We ran RPBE ΔSCF on r²SCAN+rVV10 geometries on a surface Co atom (bonded to 7 Si, and to Zr of the adsorbate; 0.6 Å below the adsorbate-free surface's top heavy atom; one of 3 alike) beside intact adsorbed ZrCp(NMe2)3 on bare CoSi2(111), ending in a Si-Co-Si trilayer (coverage 0.91 per nm²) (remark: its lab check passed, but had no case like this; partly dissociated, with a bond stretched by over 18%; its calibration, in a metal, may not carry over) and found that its binding energy of the Co 2p3/2 photoemission line (zero at the Fermi level, calibrated using one measured line) is 778.44 eV.

When the B-Se pair (BSi–SeSi) in diamond cubic Si (charge 0, spin 1/2, about Cs symmetry, nucleus: Si with 4 Si at 2.36 Å, 8.07 Å from the atom with the most spin, mean of 2 alike) is calculated with r²SCAN on HSE06 geometries (remark: probably depends on the cell's size; the isotropic part lacks core polarization), the A_iso(²⁹Si) is -13.3 MHz and the anisotropic part b of the silicon-29 hyperfine interaction (where A∥ = a + 2b) is -0.37 MHz.

We ran r2SCAN meta-GGA on the 36 Zn atoms in a-GaZnO (Ga:Zn = 1:1) (non-defective cell, melt-quench realization 3) (remark: not checked against measurements; a learned potential made the glass) and found that its SD over atoms of the Zn 1s chemical shift (initial state) is 0.37 eV, its lowest initial-state Zn 1s core-level shift (CLS) with respect to the mean binding energy is -0.81 eV and its highest Zn 1s binding energy shift from the atoms' average in the initial-state approximation is 0.62 eV.

We ran transition-state theory on r²SCAN+rVV10 on the reaction O-Ta(NMe2)4* → O-Ta(NMe2)2(NMeCH2)* + HNMe2 (hydrogen transfer between ligands; following O-H* + Ta(NMe2)5 → O-Ta(NMe2)4* + HNMe2; the grafted Ta is bonded to one O of the surface) on hydroxylated α-cristobalite SiO2(101) (single silanols, 4.9 OH/nm²) (lateral cell size 1.63 nm²) (remark: not checked against measurements; a lower path may exist) and found that its decadic logarithm of the unimolecular rate constant in s⁻¹ for barrier crossing at 100 °C is -6.9, its decadic logarithm of the unimolecular rate constant in s⁻¹ for barrier crossing at 200 °C is -2.7, its decadic logarithm of the unimolecular rate constant in s⁻¹ for barrier crossing at 300 °C is 0.0 and its decadic logarithm of the unimolecular rate constant in s⁻¹ for barrier crossing at 400 °C is 2.0.

We ran r²SCAN with HSE06 band edges + a polaron self-interaction correction on a Nb substitutional on Ge (NbGe) in quartz-type GeO2 (remark: a charge may not be stable; such peaks were too low in GaN; this method missed its lab check on levels) and found that its luminescence band maximum for radiative capture of a hole by the defect with charge 0 is 3.53 eV.

We ran PBEsol ΔSCF on HSE06 geometries on a C atom (bonded to 4 Si at 1.86 to 1.93 Å; 2.1 Å from the defect's centre; 6.3 Å into the 4H-SiC from the interface at the Si face (0001) of 4H-SiC) at a Si vacancy (charge -2; 5.8 Å into the 4H-SiC from the interface at the Si face (0001) of 4H-SiC) in a stack of SiO2 on the polar faces of 4H-SiC (remark: atoms' shifts narrowly missed their lab check; one small model of the interface) and found that its E_B(C 1s) − ⟨E_B⟩(C 1s inside defect-free 4H-SiC) is -1.17 eV, its initial-state contribution to the C 1s core-level shift relative to the mean line position inside defect-free 4H-SiC is -1.06 eV and its core-hole relaxation contribution to the C 1s chemical shift vs. the defect-free 4H-SiC interior average is -0.11 eV.

When Li on Ga's site next to a vacancy of O in β-Ga2O3 [C2/m] (charge +2, spin 1, on the Ga site with 4 O at a mean 1.84 Å and the O site with 3 Ga at a mean 1.91 Å, about Cs symmetry, nucleus: Ga with 4 O at 1.82 to 1.86 Å, 3.3 Å from the atom with the most spin) is calculated with PBEsol on HSE06 geometries, the ⁶⁹Ga quadrupolar coupling constant C_Q is -19.2 MHz and the local spin population from Voronoi analysis is -0.002 electrons.

When a Pd substitutional on Hf (PdHf) in monoclinic HfO2 [P2_1/c, no. 14] (charge +1, spin 1/2, about C1 symmetry, nucleus: Pd with 6 O at 1.94 to 2.11 Å, part of the defect, 2.01 Å from the atom with the most spin) is calculated with HSE06 hybrid DFT (remark: transition-metal guests' couplings missed their lab check; the orbital term is left out, and may be large), the anisotropic hyperfine parameter b for ¹⁰⁵Pd (A∥ = a + 2b) is 3.64 MHz.

We ran collision-limit rate theory on ωB97M-V//ωB97X-D3(BJ) on the gas-phase conversion of Ga(CH3O)F2 to Ga(CH3O)2F via protonolysis by CH3OH with release of HF (remark: this method missed its lab check on rates; no saddle was found, and the real rate may be far lower) and found that its log10 k_∞ at 100 °C (upper limit, k_∞ in cm³ molecule⁻¹ s⁻¹) is -14.0, its log10 k_∞ at 200 °C (upper limit, k_∞ in cm³ molecule⁻¹ s⁻¹) is -13.3, its log10 k_∞ at 300 °C (upper limit, k_∞ in cm³ molecule⁻¹ s⁻¹) is -12.8 and its log10 k_∞ at 400 °C (upper limit, k_∞ in cm³ molecule⁻¹ s⁻¹) is -12.5.

When a free-standing 1.26 nm diameter [111] nanowire of TiN [Fm-3m] (96 atoms per repeat, as Ti48N48, 300 K, current along the wire) is calculated with RPBE on rescaled r²SCAN geometries (remark: not checked against measurements), the ballistic conductance is 5.41 G₀, the specific ballistic conductance G_b/A is 0.331 ×10¹⁵ S/m², the conductance per unit cross section relative to bulk in the ballistic limit is 0.256, the conductivity normalised by its bulk value at the same constant τ is 0.0769 and the relative contribution of the majority spin channel to the total ballistic conductance is 55 %.

We ran HSE06+rVV10 on r²SCAN+rVV10 geometries on one Zn atom on free-standing monolayer 1H-MoTe2 with two Te vacancies, one in each face and as close as they can be (remark: the same calculation in r2SCAN+rVV10 missed its lab check; the path didn't fully converge; may not be converged) and found that its energy at the top of the pass-through barrier, relative to the atom far from the sheet is -0.66 eV and its transition-state energy for passing through the sheet, relative to an adatom on the pristine sheet is -0.40 eV.

When gaseous ZrCl4(NHMe2) (name: tetrachloro(dimethylamine)zirconium) is calculated with binary-encounter-Bethe (BEB) theory on G0W0 levels//ωB97X-D3(BJ) (remark: not checked against measurements), the Maxwell-averaged electron ionisation rate coefficient ⟨σv⟩ at T_e = 2 eV is 4.8e-16 m³/s, the Maxwell-averaged electron ionisation rate coefficient ⟨σv⟩ at T_e = 3 eV is 4.7e-15 m³/s, the Maxwell-averaged electron ionisation rate coefficient ⟨σv⟩ at T_e = 5 eV is 3.4e-14 m³/s and the Maxwell-averaged electron ionisation rate coefficient ⟨σv⟩ at T_e = 10 eV is 1.8e-13 m³/s.